Calculations on Ta4IrZn3 in No. 47 with HISS yield a volume of 15.8 Å³/atom.
Calculations on Sn3Zn3Se5Te in No. 156 with SevenNet-0 (machine-learned potential) yield a volume of 30.7 Å³/atom.
Calculations on TiNb5NiPt in No. 25 with PBEsol yield a volume of 16.2 Å³/atom.
Calculations on Hg2SeTe in No. 156 with r2SCAN yield a volume of 32.7 Å³/atom.
Calculations on tungsten digermanide (WGe2) in No. 139 (+2.4% biaxial strain in the (110) plane) with HSE06 yield a volume of 15.5 Å³/atom.
With MACE-MPA-0 (machine-learned potential), we obtain for Si4AsN3O2 in No. 1 (P1 order with 42% unlike pairs) a volume of 13.7 Å³/atom.
With r2SCAN, we obtain for Au6InGe in Pmmm a volume of 18.5 Å³/atom.
With vdW-DF3-opt1, we obtain for SrSb4O6Br2 in I4/mmm (-1.5% biaxial strain in the (001) plane) a volume of 17.5 Å³/atom.